Simulation summary

Crystal; Symmetry; Functional; Result
trigonal Ca-Au-Ag-Zn compound CaAu2AgZn2; P-3m1; r2SCAN+rVV10; V/N 18.7 Å³/atom
GaSeI; P21/m; SevenNet-0+D3(BJ) (machine-learned potential); frequency of the lowest Γ-point optical mode (negative values denote imaginary frequencies) 34.11 cm^-1